First-principles data

Compound	Symmetry	Theory	Result
Sc4CSe2	Cmmm	r2SCAN meta-GGA	interband ε2 (0.5 eV) 26; interband ε2 (0.75 eV) 20; interband ε2 (1 eV) 16; interband ε2 (1.25 eV) 12; interband ε2 (1.5 eV) 9.0; interband ε2 (2 eV) 7.1
SrLa3Al8	R3m	r2SCAN meta-GGA	interband ε2 (3 eV) 14; interband ε2 (5 eV) 7.4